When Al4Pt3IrLa2 (space group P-4m2) is calculated with r²SCAN, the phonon energy below which half of the resistivity at 77 K lies is 9.2 meV. When GaSmSb2 (space group C222_1) is calculated with r²SCAN, the phonon energy below which half of the resistivity at 77 K lies is 12 meV. When In3BiTe2 (space group I4/mmm) is calculated with r²SCAN, the phonon energy below which half of the resistivity at 77 K lies is 8.2 meV. When Be13Er (space group Fm-3c) is calculated with r²SCAN, the phonon energy below which half of the resistivity at 77 K lies is 15 meV. When LaNiGe2 (space group Cmcm) is calculated with r²SCAN, the phonon energy below which half of the resistivity at 77 K lies is 14 meV. When Bi2AsTe (space group R-3m) is calculated with PBEsol + spin-orbit coupling, the phonon energy below which half of the resistivity at 77 K lies is 8.4 meV. We ran r²SCAN on AlGa4Co (space group I4/mcm) and found that its phonon energy below which half of the resistivity at 77 K lies is 10 meV. When Ir2Hf2La (space group I4/mmm) is calculated with PBEsol + spin-orbit coupling, the phonon energy below which half of the resistivity at 77 K lies is 8.5 meV. When GaHf2 (space group I4/mcm) is calculated with r²SCAN, the phonon energy below which half of the resistivity at 77 K lies is 12 meV. When BaZn2Sn2 (space group P4/nmm) is calculated with PBEsol + spin-orbit coupling, the phonon energy below which half of the resistivity at 77 K lies is 7.9 meV. When MnP-type PtGe is calculated with r²SCAN, the phonon energy below which half of the resistivity at 77 K lies is 9.1 meV. We ran r²SCAN on Pd5Si2 (space group C2/c) and found that its phonon energy below which half of the resistivity at 77 K lies is 7.9 meV. We ran r²SCAN on In2Mg4N (space group I4_1/amd) and found that its phonon energy below which half of the resistivity at 77 K lies is 12 meV. When BaPtGe (space group P213) is calculated with PBEsol + spin-orbit coupling, the phonon energy below which half of the resistivity at 77 K lies is 9.3 meV. When Pd7MgAs2 (space group I4/mmm) is calculated with r²SCAN, the phonon energy below which half of the resistivity at 77 K lies is 11 meV. We ran PBEsol + spin-orbit coupling on Au2LaSi2 (space group I4/mmm) and found that its phonon energy below which half of the resistivity at 77 K lies is 8.1 meV. We ran r²SCAN on Al4CoNd (space group Pmma) and found that its phonon energy below which half of the resistivity at 77 K lies is 13 meV. We ran r²SCAN on Al3AuY (space group I4mm) and found that its phonon energy below which half of the resistivity at 77 K lies is 10 meV. We ran r²SCAN on Ru2LaP2 (space group I4/mmm) and found that its phonon energy below which half of the resistivity at 77 K lies is 8.7 meV. When In2AgCuPd2Zr2 (space group P-4m2) is calculated with r²SCAN, the phonon energy below which half of the resistivity at 77 K lies is 8.0 meV. We ran PBEsol + spin-orbit coupling on PtSrSb (space group P-6m2) and found that its phonon energy below which half of the resistivity at 77 K lies is 6.8 meV. When W7Ti (space group Im-3m) is calculated with PBEsol + spin-orbit coupling, the phonon energy below which half of the resistivity at 77 K lies is 19 meV. We ran r²SCAN on Al3Y2Si2 (space group C2/m) and found that its phonon energy below which half of the resistivity at 77 K lies is 18 meV. When CuRu4Nb3 (space group I4/mmm) is calculated with r²SCAN, the phonon energy below which half of the resistivity at 77 K lies is 17 meV. We ran PBEsol + spin-orbit coupling on Sc2SiTe (space group R-3m) and found that its phonon energy below which half of the resistivity at 77 K lies is 13 meV. When CsCl-type GaIr (space group Pm-3m) is calculated with PBEsol + spin-orbit coupling, the phonon energy below which half of the resistivity at 77 K lies is 9.0 meV. When Ta3C2 (space group R-3m) is calculated with r²SCAN, the phonon energy below which half of the resistivity at 77 K lies is 17 meV.